Q: What does DFT (PBEsol) give for a (11-20)-oriented Cd$_{4}$As$_{2}$S surface in No. 156 (6.7 Å thick layer)?
A: The mean distance to the nearest neighbour is 2.502 Å, the distance between the film's outermost nuclei is 5.079 Å and the shortest distance between two atoms is 2.378 Å.

Q: What does DFT (PBE) give for a slab cut parallel to the (100) plane of TiPt (t ≈ 9 Å, outermost Pt atoms replaced with Pd)?
A: The mean distance to the nearest neighbour is 2.696 Å, the height between the outermost atoms is 7.342 Å and the distance from a replaced site to the nearest atom of the rest of the film is 2.694 Å.

Task: estimate the DFT (PBE) result for a (110)-oriented rock-salt ScN surface in No. 225 (9.6 Å thick layer).
Answer: mean distance to the nearest neighbour 2.120 Å, distance between the film's outermost nuclei 7.745 Å and shortest distance between two atoms 2.094 Å

Q: What does r2SCAN meta-GGA give for the (100) surface of RuC2 in Pmmn (5.1 Å film)?
A: The mean distance to the nearest neighbour is 1.620 Å and the shortest distance between two atoms is 1.334 Å.

Q: What does DFT (PBEsol) give for a (0001)-oriented dhcp Co surface in No. 194 (9.9 Å thick layer)?
A: The mean distance to the nearest neighbour is 2.427 Å, the distance between the film's outermost nuclei is 7.938 Å and the shortest distance between two atoms is 2.418 Å.

Task: estimate the DFT (PBEsol) result for the (001) surface of Ag in Fm-3m (4.1 Å film).
Answer: mean distance to the nearest neighbour 2.828 Å, distance between the film's outermost nuclei 1.971 Å and shortest distance between two atoms 2.828 Å

Task: estimate the PBE+D3(BJ) result for a sheet of In4Te2SeS in Pm (2 layers).
Answer: mean distance to the nearest neighbour 2.703 Å, height between the outermost atoms 13.97 Å and mean spacing of the layers 8.438 Å

Q: What does DFT (PBE) give for the (100) surface of PdNiGe in P4/nmm (9.1 Å film)?
A: The mean distance to the nearest neighbour is 2.410 Å, the distance between the film's outermost nuclei is 7.366 Å and the shortest distance between two atoms is 2.349 Å.

Task: estimate the rev-vdW-DF2 result for a two-dimensional structure of 2H-WS$_{2}$ (3 ML).
Answer: mean distance to the nearest neighbour 2.417 Å, height between the outermost atoms 15.60 Å and mean spacing of the layers 6.221 Å

Q: What does DFT (PBEsol) give for a (001)-oriented TiB surface in No. 62 (9.1 Å thick layer)?
A: The mean distance to the nearest neighbour is 2.014 Å, the distance between the film's outermost nuclei is 7.963 Å and the shortest distance between two atoms is 1.741 Å.

Task: estimate the DFT (PBEsol) result for a (11-20)-oriented ordered Hg$_{0.4}$Zn$_{0.6}$S surface in No. 160 (5.9 Å thick layer).
Answer: mean distance to the nearest neighbour 2.325 Å, distance between the film's outermost nuclei 4.549 Å and shortest distance between two atoms 2.237 Å

Q: What does r2SCAN meta-GGA give for a (001)-oriented MoCo$_{2}$B$_{4}$ surface in No. 71 (6.2 Å thick layer)?
A: The mean distance to the nearest neighbour is 1.927 Å, the distance between the film's outermost nuclei is 4.436 Å and the shortest distance between two atoms is 1.795 Å.

Q: What does DFT (PBE) give for a (010)-oriented BaAl$_{2}$Si$_{2}$ surface in No. 62 (6.4 Å thick layer)?
A: The mean distance to the nearest neighbour is 2.633 Å, the distance between the film's outermost nuclei is 4.593 Å and the shortest distance between two atoms is 2.446 Å.

Task: estimate the r2SCAN meta-GGA result for a (010)-oriented Al$_{3}$NPAs surface in No. 44 (5.5 Å thick layer).
Answer: mean distance to the nearest neighbour 2.115 Å, distance between the film's outermost nuclei 4.432 Å and shortest distance between two atoms 1.880 Å

Q: What does DFT (PBEsol) give for a (111)-oriented face-centered cubic Ni surface (6.0 Å thick layer)?
A: The mean distance to the nearest neighbour is 2.425 Å, the distance between the film's outermost nuclei is 3.941 Å and the shortest distance between two atoms is 2.425 Å.

Task: estimate the DFT (PBEsol) result for the (110) surface of LiAsSe2 in C2/m (10.8 Å film).
Answer: mean distance to the nearest neighbour 2.462 Å, distance between the film's outermost nuclei 8.454 Å and shortest distance between two atoms 2.337 Å

Q: What does DFT-LDA give for a (100)-oriented ordered Sc$_{0.6}$Ga$_{0.4}$N surface in No. 12 (10.4 Å thick layer)?
A: The mean distance to the nearest neighbour is 2.057 Å, the distance between the film's outermost nuclei is 9.621 Å and the shortest distance between two atoms is 1.914 Å.

Q: What does DFT (PBEsol) give for a (010)-oriented ordered Ta$_{0.5}$Nb$_{0.5}$WMo surface in No. 38 (4.5 Å thick layer)?
A: The mean distance to the nearest neighbour is 2.598 Å, the distance between the film's outermost nuclei is 2.322 Å and the shortest distance between two atoms is 2.522 Å.

Q: What does DFT (PBE) give for a (100)-oriented LiBe$_{2}$PbGe surface in No. 129 (5.9 Å thick layer)?
A: The mean distance to the nearest neighbour is 2.417 Å, the distance between the film's outermost nuclei is 4.395 Å and the shortest distance between two atoms is 2.249 Å.

Task: estimate the DFT (PBEsol) result for the (11-20) surface of CdHgZn3S5 in R3m (5.9 Å film).
Answer: mean distance to the nearest neighbour 2.312 Å, distance between the film's outermost nuclei 4.542 Å and shortest distance between two atoms 2.241 Å

Task: estimate the DFT (PBE) result for a two-dimensional structure of Sn$_{4}$PbGe$_{3}$Se$_{8}$.
Answer: mean distance to the nearest neighbour 2.658 Å, height between the outermost atoms 2.880 Å, lattice constant a 8.852 Å, lattice constant b 16.68 Å, mean distance from Ge to its 3 nearest neighbours 2.638 Å and mean distance from Pb to its 3 nearest neighbours 2.910 Å

Task: estimate the DFT (PBEsol) result for the (001) surface of Zr2N2O in Pnma (12.6 Å film).
Answer: mean distance to the nearest neighbour 2.101 Å, distance between the film's outermost nuclei 11.82 Å and shortest distance between two atoms 1.979 Å

Task: estimate the PBE+D3(BJ) result for a two-dimensional structure of ordered GaSe$_{0.5}$S$_{0.5}$ in No. 8 (2 ML).
Answer: mean distance to the nearest neighbour 2.394 Å, height between the outermost atoms 12.61 Å and mean spacing of the layers 7.756 Å

Task: estimate the DFT (PBE) result for a slab cut parallel to the (001) plane of ZrC (t ≈ 12 Å, outermost Zr atoms replaced with Nb).
Answer: mean distance to the nearest neighbour 2.198 Å, height between the outermost atoms 9.219 Å and distance from a replaced site to the nearest atom of the rest of the film 2.031 Å

Q: What does DFT (PBEsol) give for a (001) film of WNbSi4 (about 12 Å thick, with Al for the outermost Si)?
A: The mean distance to the nearest neighbour is 2.616 Å, the height between the outermost atoms is 10.67 Å and the distance from a replaced site to the nearest atom of the rest of the film is 2.646 Å.

Q: What does DFT (PBEsol) give for a slab cut parallel to the (001) plane of InI (t ≈ 12 Å, outermost In atoms replaced with Tl)?
A: The mean distance to the nearest neighbour is 3.236 Å, the height between the outermost atoms is 9.408 Å and the distance from a replaced site to the nearest atom of the rest of the film is 3.333 Å.

Q: What does DFT (PBEsol) give for a (10-11)-oriented hcp Al surface in No. 194 (10.9 Å thick layer)?
A: The mean distance to the nearest neighbour is 2.828 Å, the distance between the film's outermost nuclei is 9.018 Å and the shortest distance between two atoms is 2.821 Å.

Task: estimate the r2SCAN meta-GGA result for a (11-20)-oriented ordered GaAs$_{0.5}$Sb$_{0.5}$ surface in No. 156 (8.4 Å thick layer).
Answer: mean distance to the nearest neighbour 2.479 Å, distance between the film's outermost nuclei 7.094 Å and shortest distance between two atoms 2.404 Å

Task: estimate the r2SCAN meta-GGA result for a (11-20)-oriented CdZn$_{2}$S$_{2}$Se surface in No. 156 (7.9 Å thick layer).
Answer: mean distance to the nearest neighbour 2.348 Å, distance between the film's outermost nuclei 7.015 Å and shortest distance between two atoms 2.257 Å

Q: What does DFT (PBEsol) give for a (110)-oriented Ga$_{2}$Cu surface in No. 225 (8.1 Å thick layer)?
A: The mean distance to the nearest neighbour is 2.509 Å, the distance between the film's outermost nuclei is 6.253 Å and the shortest distance between two atoms is 2.492 Å.

Q: What does DFT (PBEsol) give for a (110)-oriented LaAg$_{2}$ surface in No. 74 (6.0 Å thick layer)?
A: The mean distance to the nearest neighbour is 2.864 Å, the distance between the film's outermost nuclei is 5.292 Å and the shortest distance between two atoms is 2.757 Å.

Task: estimate the DFT (PBEsol) result for a (11-20)-oriented FeCoSi$_{4}$ surface in No. 166 (3.8 Å thick layer) (remark: doubtful).
Answer: mean distance to the nearest neighbour 2.277 Å, distance between the film's outermost nuclei 2.080 Å and shortest distance between two atoms 2.272 Å